First-principles data

r2SCAN meta-GGA gives ordered K1.5Na0.5MoO4 [C2/c] a ⟨q_Bader⟩(K) of 0.87 e, a ⟨q_Bader⟩(Na) of 0.90 e, a ⟨q_Bader⟩(Mo) of 2.66 e and a ⟨q_Bader⟩(O) of -1.10 e.